Simulation summary

TiPt [R-3m, no. 166]
functional: LAK
remark: doubtful: it includes the strain energy of another functional's geometry
structural energy difference relative to the Pmma form: 397.9 meV per atom

LaZrNO2 [I212121, no. 24]
functional: DFT (PBEsol)
structural energy difference relative to the Pmma form: -147.7 meV per atom

NbCo [Pnma, no. 62]
functional: MACE-MPA-0 (machine-learned potential)
structural energy difference relative to the Pmma form: 16.94 meV per atom

MoIr [Pnma, no. 62]
functional: PET-OMAD-S (machine-learned potential)
structural energy difference relative to the Pmma form: 34.18 meV per atom

GeSe [F-43m, no. 216]
functional: TM
remark: doubtful: it includes the strain energy of another functional's geometry
structural energy difference relative to the Pmma form: 362.4 meV per atom